When the aqueous cleavage of the Si-N bond of the silicon oxynitride cluster model Si(OSiH₃)(NH₂)₂-NHSiH₃ by HF with HCl (associative mechanism, 3 additional explicit waters, preformed etchant complex at 1 mol/L) is calculated with ωB97M-V/C-PCM//B3LYP-D4 (remark: this method missed its lab check), the relative Gibbs energy of intermediate 3 (adduct, 25 °C, separated reactants = 0) is -138.1 kJ mol⁻¹, the Gibbs free energy of the fourth transition state (Si-N bond cleavage) relative to the separated reactants at 25 °C is -112.4 kJ mol⁻¹ and the free energy of the product complex with respect to the isolated reactants at 25 °C is -126.7 kJ mol⁻¹. When the reaction of the H₂F₃⁻ anion with Si(CH₃)₂(NH₂)–NHSiH₃ (model compound for SiCN) that cleaves the Si–N linkage in water (explicit solvation by 3 further H2O, 1 mol dm⁻³ etchant, by an associative mechanism) is calculated with ωB97M-V/C-PCM//B3LYP-D4 (remark: this method missed its lab check), the relative Gibbs energy of intermediate 3 (adduct, 25 °C, separated reactants = 0) is 2.6 kJ mol⁻¹ and the free energy of the product complex with respect to the isolated reactants at 25 °C is -37.7 kJ mol⁻¹. We ran r²SCAN-D4/SMD//B3LYP-D4 on the aqueous hydrolysis of the silicon model compound SiF₃-SiH(SiH₃)₂ at the Si-Si bond (associative route in pure H₂O, 3 explicit waters in addition to the reactants) (remark: this method missed its lab check) and found that its relative Gibbs energy of intermediate 3 (adduct, 25 °C, separated reactants = 0) is 1.5 kJ mol⁻¹, its Gibbs energy of the fourth transition state relative to the separated reactants (Si-Si breaks and 2 H transfers, 25 °C) is 69.0 kJ/mol and its free energy of the product complex with respect to the isolated reactants at 25 °C is -84.3 kJ mol⁻¹. When HF-induced splitting of Si(OH)F₂-OSiH₃ (SiO₂ model cluster) at its Si–O bond under aqueous conditions (etchant 1 mol dm⁻³, 1 additional explicit solvent water, associative mechanism) is calculated with LC-ωPBE-D3(BJ)/SMD//B3LYP-D4 (remark: this method missed its lab check), the relative Gibbs energy of intermediate 3 (adduct, 25 °C, separated reactants = 0) is 29.5 kJ mol⁻¹ and the free energy of the product complex with respect to the isolated reactants at 25 °C is 28.3 kJ mol⁻¹. We ran ωB97M-V/C-PCM//B3LYP-D4 on the reaction SiF₃-OHf(OH)₃ + OH⁻ (aqueous Si–O cleavage, Hf silicate cluster model) (explicit solvation by 3 further H2O, 1 mol dm⁻³ etchant, by an associative mechanism) (remark: this method missed its lab check; includes the metal's uptake of water; the metal may hold too few waters; forms with a further bridge, which can be much lower, were left out) and found that its relative Gibbs energy of intermediate 3 (adduct, 25 °C, separated reactants = 0) is -125.3 kJ mol⁻¹, its Gibbs free energy of the fourth transition state (Si-O bond cleavage) relative to the separated reactants at 25 °C is -94.9 kJ mol⁻¹ and its free energy of the product complex with respect to the isolated reactants at 25 °C is -120.4 kJ mol⁻¹. We ran LC-ωPBE-D3(BJ)/SMD//B3LYP-D4 on the aqueous cleavage of the Ge-O bond of Ge(OH)F2-OSiH3 (a cluster model of SiGe's oxide) by HCl (3 further explicit waters, etchant at 1 mol/L, its parts already together, associative path) (remark: this method missed its lab check) and found that its relative Gibbs energy of intermediate 3 (adduct, 25 °C, separated reactants = 0) is 0.4 kJ mol⁻¹, its Gibbs free energy of the fourth transition state (Ge-O bond cleavage) relative to the separated reactants at 25 °C is 18.9 kJ mol⁻¹ and its free energy of the product complex with respect to the isolated reactants at 25 °C is 2.0 kJ mol⁻¹. When the aqueous cleavage of the Hf-O bond of Hf(OH)3-OHf(OH)3 (a cluster model of HfO2) by HO2⁻ (keeping its O-O bond) (3 further explicit waters, etchant at 1 mol/L, a path on which the metal first binds the new group) is calculated with ωB97M-V/C-PCM//B3LYP-D4 (remark: this method missed its lab check; includes the metal's uptake of water; the metal may hold too few waters; forms with a further bridge, which can be much lower, were left out), the free-energy change from the separated reactants to the third intermediate at 25 °C (scissile bond intact, incoming non-water group coordinated to the metal) is -208.2 kJ mol⁻¹, the Gibbs free energy of the fourth transition state (Hf-O bond cleavage) relative to the separated reactants at 25 °C is -161.9 kJ mol⁻¹ and the free energy of the product complex with respect to the isolated reactants at 25 °C is -179.4 kJ mol⁻¹. When H₃PO₄-induced splitting of TaO(OH)₂-OTaO(OH)₂ (Ta₂O₅ model cluster) at its Ta–O bond under aqueous conditions (4 additional explicit H₂O, etchant at 1 mol L⁻¹, path starting with binding of the new group at the metal center) is calculated with ωB97M-V/C-PCM//B3LYP-D4 (remark: this method missed its lab check; includes the metal's uptake of water; the metal may hold too few waters; forms with a further bridge, which can be much lower, were left out), the free-energy change from the separated reactants to the third intermediate at 25 °C (scissile bond intact, incoming non-water group coordinated to the metal) is -154.2 kJ mol⁻¹, the Gibbs free energy of the fourth transition state (Ta-O bond cleavage) relative to the separated reactants at 25 °C is -94.7 kJ mol⁻¹ and the free energy of the product complex with respect to the isolated reactants at 25 °C is -137.7 kJ mol⁻¹. We ran PBE0-D3(BJ)/SMD//B3LYP-D4 on the aqueous cleavage of the W-O bond of WO2(OH)-OWO2OH (a cluster model of WO3) by HF2⁻ (4 further explicit waters, etchant at 1 mol/L, a path on which the metal first binds the new group) (remark: this method missed its lab check; includes the metal's uptake of water; the metal may hold too few waters; forms with a further bridge, which can be much lower, were left out) and found that its free-energy change from the separated reactants to the third intermediate at 25 °C (scissile bond intact, incoming non-water group coordinated to the metal) is -66.1 kJ mol⁻¹, its Gibbs free energy of the fourth transition state (W-O bond cleavage) relative to the separated reactants at 25 °C is -43.9 kJ mol⁻¹ and its free energy of the product complex with respect to the isolated reactants at 25 °C is -53.8 kJ mol⁻¹. When the reaction SiF₃-OSn(OH)₃ + OH⁻ (aqueous Si–O cleavage, Sn silicate cluster model) (explicit solvation by 3 further H2O, 1 mol dm⁻³ etchant, by an associative mechanism) is calculated with LC-ωPBE-D3(BJ)/SMD//B3LYP-D4 (remark: this method missed its lab check; includes the metal's uptake of water; the metal may hold too few waters; forms with a further bridge, which can be much lower, were left out), the relative Gibbs energy of intermediate 3 (adduct, 25 °C, separated reactants = 0) is -102.5 kJ mol⁻¹, the free energy of the adduct INT4 relative to the isolated reactants at 25 °C is -100.7 kJ mol⁻¹, the free-energy difference at 25 °C (fifth transition state, with Si–O cleavage, minus separated reactants) is -71.7 kJ mol⁻¹ and the free energy of the product complex with respect to the isolated reactants at 25 °C is -96.5 kJ mol⁻¹.